Simulation summary

When tetragonal Ba-Rh-Pd-Ga compound Ba2RhPdGa (P4/nmm) is calculated with HISS, the density of states within about 0.4 eV of the Fermi level is 0.338 states/eV per atom.
We ran GAM on Sc2InS (R-3m) and found that its density of states within about 0.4 eV of the Fermi level is 0.502 states/eV per atom.
When a neutral Ti monovacancy (VTi) (7-fold site) in monoclinic ZrTiSiGe (Pm) (32-atom supercell) is calculated with r2SCAN meta-GGA, the density of states within about 0.4 eV of the Fermi level is 0.425 states/eV per atom.
When a Cd-on-Ag substitution (CdAg) in rhombohedral Ag-Al compound AgAl6 (R-3m) (1 in every 4 substituted) is calculated with SOGGA, the density of states within about 0.4 eV of the Fermi level is 0.350 states/eV per atom.
When KGaTe2 (C2/m) is calculated with WC, the density of states within about 0.4 eV of the Fermi level is 0.341 states/eV per atom.
We ran HSE12 on Lu substituting for Y in CaY2Al9 (R-3m) (1 in 8) and found that its density of states within about 0.4 eV of the Fermi level is 0.339 states/eV per atom.
When C substituting for N (site 3 of 6) in ZrTiN2 (P4mm) (1 in 24) is calculated with DFT (PBEsol), the density of states within about 0.4 eV of the Fermi level is 0.389 states/eV per atom.
When a neutral As monovacancy (VAs) (site 2 of 3) in tetragonal strontium silver copper arsenide Sr2AgCu3As4 (P-4m2) (30-atom supercell) is calculated with HISS, the density of states within about 0.4 eV of the Fermi level is 0.258 states/eV per atom.
When orthorhombic lanthanum tin oxide La5Sn3O (Fmmm) is calculated with DFT (PBEsol), the density of states within about 0.4 eV of the Fermi level is 0.838 states/eV per atom.
We ran r2SCAN meta-GGA on neutral interstitial Y (Y_{i}) in rhombohedral yttrium boride YB (R-3m) (28-atom supercell) and found that its density of states within about 0.4 eV of the Fermi level is 0.592 states/eV per atom.
When orthorhombic SnSi7C2Ge6 (Imm2) is calculated with HSE06 hybrid DFT, the density of states within about 0.4 eV of the Fermi level is 0.120 states/eV per atom.
When a Gd-on-Ti substitution (GdTi) in L10 titanium aluminide (1 in every 16 substituted) is calculated with DFT (PBEsol), the density of states within about 0.4 eV of the Fermi level is 0.899 states/eV per atom, the spin polarisation near the Fermi level is -0.55 %, the net spin moment of the cell is 7.43 μB and the largest spin moment on one atom is 7.060 μB.
We ran SOGGA on a neutral Cu monovacancy (VCu) (14-fold site) in orthorhombic Cu-Zn-Al compound Cu3ZnAl2 (Imma) (24-atom supercell) and found that its density of states within about 0.4 eV of the Fermi level is 0.197 states/eV per atom.
When a neutral Pd monovacancy (VPd) in tetragonal Zr-Pd-Zn compound Zr3PdZn2 (P4/mmm) (24-atom supercell) is calculated with HSEsol, the density of states within about 0.4 eV of the Fermi level is 0.634 states/eV per atom.
We ran DFT (PBEsol) on Cr substituting for Ni in inverse spinel NiFe2O4 (Imma) (1 in 4) (remark: doubtful) and found that its density of states within about 0.4 eV of the Fermi level is 0.588 states/eV per atom, its spin polarisation near the Fermi level is -71.95 %, its net spin moment of the cell is 20 μB and its largest spin moment on one atom is 3.272 μB.
We ran AM05 on a P-on-C substitution (PC) in rhombohedral Cr2C (dichromium carbide) (R-3m) (25% P substitution) and found that its density of states within about 0.4 eV of the Fermi level is 0.826 states/eV per atom.